When Hf4GeSi in I422 is calculated with r2SCAN+D3(BJ)-ATM, the average DOS within approximately ±0.4 eV of the Fermi level is 0.408 states/eV per atom.
We ran DFT-PBEsol on Zn6MgSe6Te in R3m and found that its polycrystalline shear modulus in the Voigt-Reuss-Hill approximation is 24.31 GPa, its E_VRH is 64.10 GPa, its elastic stiffness constant C11 is 97.85 GPa, its elastic stiffness constant C12 is 40.89 GPa and its elastic stiffness constant C13 is 35.50 GPa.
When Au2TlRbI4 in I222 is calculated with PBEsol+D3(BJ) (remark: doubtful: it includes the strain energy of another functional's geometry), the formation energy from the elements is -0.7 eV per atom.
When C2BrNO in P-1 (external pressure of 4.5 GPa) is calculated with SevenNet-l3i5+D3(BJ) (machine-learned potential) (remark: without LO-TO splitting), the highest-frequency Γ mode without LO–TO splitting is 2244 cm-1.
We ran DFT-r2SCAN on Li2ZrY in Fm-3m (in the YZrZn2 lattice) (remark: doubtful) and found that its average vF is 2.487 10⁵ m/s.
When CuGaTe2 (copper gallium ditelluride) in R-3m is calculated with DFT-r2SCAN, the formation energy from the elements is -0.1 eV per atom. In experiments on CuGaTe2 (I-42d), the formation enthalpy is -0.4358 eV/atom.
We ran DFT-r2SCAN on Bi2Au3KRb2 in R-3m (external pressure of 1 GPa) (remark: without LO-TO splitting) and found that its highest-frequency Γ mode without LO–TO splitting is 160 cm-1.
We ran DFT-PBEsol on Cd4SeTe3 in Pm ((001) plane strained biaxially by -1%) (remark: without LO-TO splitting) and found that its highest-frequency Γ mode without LO–TO splitting is 178 cm-1.
We ran DFT-PBEsol on AlPd6Ta in P4/mmm and found that its formation energy from the elements is -0.6 eV per atom.
We ran DFT-PBEsol on InScS2 in R3m and found that its volume per atom is 22 Å^3/atom.
When Al3Ge in Pm-3m is calculated with PET-OMAD-S (machine-learned potential), the bulk elastic modulus is 73 GPa.
We ran r2SCAN+rVV10 on Al2GaAg2 in P2/m (remark: doubtful: it includes the strain energy of another functional's geometry) and found that its formation energy from the elements is 0.1 eV per atom.